compound & symmetry & system & theory & remark & result \\
\hline
Mn2Fe3Ga3 & Pmmm & (001) surface, ending in Mn over Ga and, on the other side, ending in FeGa over Mn & r²SCAN & - & mean surface energy γ 1.32 J m⁻²; isotropic part of the mean tensile surface stress 3.3 N/m \\
orthorhombic In$_2$GeS$_4$ & Pnma, #62 & point defect Va$_{S}$, 4c (0.38, 0.25, 0.47) & HSE06 & further charges may be stable & (2+/0) defect level above the top of the valence band 0.91 eV; (2+/0) defect level below the bottom of the conduction band 0.38 eV \\
tetragonal BaSr$_2$GaO$_4$F & I4/mcm, #140 & point defect Va$_{Sr}$ & HSE06 & - & (1-/2-) defect level above the top of the valence band 1.11 eV; (1-/2-) defect level below the bottom of the conduction band 4.62 eV \\
BaYCuSe3 & Cmcm & Ba vacancy & r2SCAN+rVV10 with HSE06 band edges & further charges may be stable & (1-/2-) defect level above the top of the valence band 0.33 eV; (1-/2-) defect level below the bottom of the conduction band 1.45 eV \\
Ba3Hf2S7 & I4/mmm & (001) surface, ending in S over Ba, from the bulk band edges & r2SCAN+rVV10 & - & ionisation energy 4.39 eV \\
HgAg₂GeO₄ & Fmm2 & (001) surface plane, outermost layer half a layer of Ag, subsurface 2 O & r²SCAN & - & mean surface energy γ 0.83 J m⁻²; isotropic part of the mean tensile surface stress -1.2 N/m \\
monoclinic Bi$_3$PS$_3$ & P2$_1$/m, #11 & (10-1) slab, S termination above S and Bi, from the bulk band edges & HSE06 & - & ionisation energy 5.69 eV \\
hexagonal YNiSn & P-62m, #189 & (10-10) slab, YNiSn termination above Sn and, on the other side, Sn termination above Ni & r²SCAN & - & mean surface energy γ 1.37 J m⁻²; isotropic part of the mean tensile surface stress 1.3 N/m \\